DFT results

Calculations on the 108 O atoms in Ga2O3 in the amorphous phase (quenched sample no. 2, free of defects) with r2SCAN meta-GGA (remark: such values missed their lab check; a learned potential made the glass) yield a mean absolute ¹⁷O quadrupolar coupling constant C_Q over all sites of 4.98 MHz, a ¹⁷O QCC C_Q (mean magnitude over the 3 oxygen atoms coordinated to 2 metal centers) of 5.39 MHz, a ¹⁷O QCC C_Q (mean magnitude over the 93 oxygen atoms coordinated to 3 metal centers) of 5.29 MHz and a ¹⁷O QCC C_Q (mean magnitude over the 12 oxygen atoms coordinated to 4 metal centers) of 2.52 MHz.
Calculations on Rh(acac)(cod) adsorbed on Rh(211) (acac: acetylacetonate, cod: 1,5-cyclooctadiene) with optB88-vdW//rev-vdW-DF2 (remark: the same calculation in rev-vdW-DF2 missed its lab check on binding energies) yield a ΔG_ads (harmonic approximation, 200 °C, 10 Pa) of -1.54 eV, a ΔG_ads (harmonic approximation, 300 °C, 10 Pa) of -1.21 eV and a ΔG_ads (harmonic approximation, 400 °C, 10 Pa) of -0.89 eV.
With r²SCAN+rVV10, we obtain for InMe3 adsorbed on Si(100)-(2×1), with one Cl on each dimer atom (coverage 0.85 per nm², reacted: split into InC2H6Cl (with Cl from the surface, unbound) and CH3 (on Si), 1 In-C bond opened) (remark: not checked against measurements; other products may be lower) a reactive adsorption energy relative to the gas-phase molecule (negative = exothermic) of -1.43 eV.
Calculations on the etch step (*O)SiF3 + COF2(g) → *OCOF + SiF4(g) (COF2 breaking the last Si-O back bond; once the site has reacted with 1 HF) on α-quartz SiO2(0001) with a silanol number of 9.7 OH/nm² (all geminal) (1.44 nm² surface cell) with r²SCAN+rVV10 (remark: not checked against measurements) yield an adsorption energy ΔE_ads of the unreacted species (more negative = more strongly bound) of -0.31 eV, an overall reaction energy (isolated reactants to isolated products) of -0.30 eV and an adsorbed product complex energy with respect to the isolated reactants of -0.24 eV.
With r²SCAN+rVV10, we obtain for an isolated slab with 8 metal-atom layers built from bulk ferroelectric Pca21 HfO2 in the (001) orientation (polar axis [001], positive face: F⁻ added, negative face: O → F, 1 each per 26 Å²) (remark: not checked against measurements) an effective coordination number (ECN) in cation layer 1, counting from the positively polarised face of 5.5, an effective coordination number (ECN) in cation layer 2, counting from the positively polarised face of 6.9, an effective coordination number (ECN) in cation layer 3, counting from the positively polarised face of 6.8, an effective coordination number (ECN) in cation layer 4, counting from the positively polarised face of 6.8, an effective coordination number (ECN) in cation layer 5, counting from the positively polarised face of 6.8 and an effective coordination number (ECN) in cation layer 6, counting from the positively polarised face of 6.8.
With HSE06 ΔSCF on r²SCAN geometries, we obtain for a Zn atom (neighbours O at 1.93, 2.03 and 2.06 Å; H at 1.72 Å; nearest metal Ga at 2.78 Å; 1.72 Å from the defect) at an O vacancy holding one H (charge -1; as H on metal; the missing O was bonded to 2 In and 2 Zn; nearest metals Zn at 1.9 Å, In at 2.0 Å, In at 2.5 Å, Zn at 2.8 Å and In at 3.5 Å) in amorphous InGaZnO4 (cooled at 270 K/ps) (remark: not checked against measurements; a learned potential made the glass; metals trap two of the electrons, and in HSE06 such forms are almost never as stable as charge +1; includes a lasting rearrangement of the glass; without the cell's charged background, about 0.2 eV higher per unit of positive charge) a ΔBE(Zn 2p) relative to the Zn mean in the defect-free film of 0.68 eV.
With PBEsol + Boltzmann transport with a constant relaxation time, we obtain for CaHg2 in P6/mmm (r2SCAN structure) (remark: the same calculation in r2SCAN missed its lab check on Hall coefficients for a constant mean free path) a weak-field ordinary Hall coefficient at 295 K with the magnetic field along the a axis of 1.23 ×10⁻¹⁰ m³/C, a normal Hall coefficient at 295 K in a weak magnetic field parallel to c (negative for n-type conduction) of 14.2 ×10⁻¹⁰ m³/C and a low-field ordinary Hall constant at 295 K, averaged over field directions (positive if hole-like) of 5.54 ×10⁻¹⁰ m³/C.
With RPBE//rev-vdW-DF2, we obtain for the reaction NiO(Cp)* → NiO* + (Cp)* on Ni(111) (remark: this method puts whole depositions too far uphill) a ΔE of reaction with adsorbates at infinite separation of 0.27 eV.